Computed values

(101) face of alpha-cristobalite SiO₂ carrying 4.9 hydroxyls per square nanometre as single silanols, surface O atom (bonded to Si, and to Mg of the adsorbate; accepting an H bond from N; level with the adsorbate-free surface's top heavy atom; one of 2 alike) beside reacted bis(N,N'-diisopropylacetamidinato)magnesium (turned into C16H36MgN4 (with H2 from the slab, on O)), 0.61 nm⁻² coverage
functional: PBEsol ΔSCF on r2SCAN+rVV10 geometries
remark: its lab check passed, but had no case like this; other products may be lower
core-level O 1s binding energy (from the vacuum level of the adsorbate-free surface, calibrated to one measured line): 536.17 eV
core-level O 1s binding-energy shift (relative to the substrate's own line): -1.77 eV

bare (1̄11)-oriented monoclinic HfO₂ surface, ordered monolayer of the amine C10H6F17N (R-NH2 → RNH2*, R = 1H,1H,2H,2H-perfluorodecyl), grafting density 3.44 molecules/nm², 3 per simulation cell
functional: r2SCAN+rVV10 on rev-vdW-DF2 geometries
remark: this kind of calculation missed its lab check; such changes were mostly too negative
change in work function on coating (the step in the vacuum level, with no band bending): -1.27 eV

a-InGaZnO₄ obtained at a quenching rate of 270 K ps⁻¹, O atom (bonded to 1 In, 1 Ga and 1 Zn; 3.18 Å from the defect) at interstitial H (charge +1; as a hydroxyl; nearest metals Zn at 2.5 Å, Ga at 2.6 Å, In at 2.6 Å, Zn at 2.9 Å and In at 3.1 Å)
functional: r²SCAN
remark: such values missed their lab check; a learned potential made the glass
quadrupole coupling C_Q of ¹⁷O: 5.20 MHz
field-gradient asymmetry η: 0.24

dissociation of adsorbed N₂O into adsorbed N₂ and O on CO-precovered Ru(0001) (7.9 CO per nm²), 1.02 nm² of surface per periodic cell
functional: r2SCAN+rVV10//rev-vdW-DF2
remark: not checked against measurements
reaction energy (each species adsorbed separately): -2.75 eV

F-modified H-Si(111) (originally one H on each top Si, 2.6 F/nm² in place of H), recoil ejection of F from the surface, primary knock-on atom F in the topmost position, 1 F–Si bond to the slab, directed along the normal toward vacuum, 1.15 nm² cell, 0 K
functional: r2SCAN+rVV10 on r2SCAN geometries
remark: the same calculation in r2SCAN missed its lab check on differences between elements' cohesive energies
frozen-atom removal energy (to take neutral F far away with every atom frozen): 5.85 eV

tailed-C7 adsorbed on Mo(110), tailed-C7: a ring of six bare carbon atoms with a seventh on it
functional: rev-vdW-DF2
remark: this method missed its lab check
formation energy (against CH4(g) and H2(g)): 8.64 eV